PBE run on (11-20)-oriented Si2CGe surface (R3m, no. 160), d_slab = 8.4 Å (remark: doubtful: it includes the strain energy of another functional's geometry) finished: surface formation energy = 0.4 J/m^2
PBEsol run on zirconium titanate (ZrTiO4) (C2/m, no. 12), (1 0 0) facet, d_slab = 15.2 Å finished: surface formation energy = 1.2 J/m^2
PBE run on LaLuO3 (P3m1), (11-20) surface, 3.8 Å film finished: surface formation energy = 0.9 J/m^2
PET-OMat-S (machine-learned potential) run on (0 0 1)-oriented RuWO4 surface (P-42_1m, no. 113), d_slab = 5.7 Å finished: surface formation energy = 1.8 J/m^2
PET-OMAD-S (machine-learned potential) run on (11-20)-oriented AlGaN2 surface (P3m1, no. 156), d_slab = 7.9 Å finished: surface formation energy = 2.1 J/m^2
revPBE run on rock-salt InP (Fm-3m), (110) surface, 7.7 Å film finished: surface formation energy = 0.4 J/m^2; vs measured: InP (F-43m): surface energy = 0.86 J/m² ((110) face, fracture surface energy)
WC run on (1 0 0)-oriented GaIn2P3 surface (I-4m2, no. 119), d_slab = 4.0 Å finished: surface formation energy = 0.6 J/m^2
PBE run on AuCu3-type YSn3 (Pm-3m), (111) surface, 5.4 Å film (remark: doubtful: it includes the strain energy of another functional's geometry) finished: surface formation energy = 0.5 J/m^2
EAM (force field) run on TaW (Cmmm), (100) surface, 4.9 Å film finished: surface formation energy = 2.7 J/m^2
PBEsol+D3(BJ) run on (1 0 0)-oriented Sn4CuAu3 surface (C2/m, no. 12), d_slab = 10.8 Å (remark: doubtful: it includes the strain energy of another functional's geometry) finished: surface formation energy = 1.6 J/m^2
PBE run on (1 0 0)-oriented Ni4Fe surface (C2/m, no. 12), d_slab = 10.8 Å finished: surface formation energy = 2.3 J/m^2
LDA run on (11-20)-oriented In2AsSb surface (P3m1, no. 156), d_slab = 4.5 Å (remark: doubtful: it includes the strain energy of another functional's geometry) finished: surface formation energy = 0.4 J/m^2